First-principles data

- HgTiO3 (mercury titanium oxide) [R-3c]: r2SCAN meta-GGA E_form -2.1 eV per atom